Computed values

According to LAK on r²SCAN geometries, an H atom (of a hydroxyl; nearest O at 0.983 and 2.11 Å; its O has Ga at 2.00 Å (which has 4 O), Zn at 2.04 Å (4 O), Zn at 2.10 Å (4 O)) at interstitial H (charge +1; as a hydroxyl; nearest metals Ga at 2.4 Å, Zn at 2.4 Å, Zn at 2.6 Å, Zn at 2.9 Å and Zn at 3.2 Å) in a-InGaZnO₄ obtained at a quenching rate of 270 K ps⁻¹ (remark: such values missed their lab check, which had only other elements; a learned potential made the glass) has a quadrupole coupling C_Q of ²H of 0.244 MHz and a field-gradient asymmetry η of 0.09.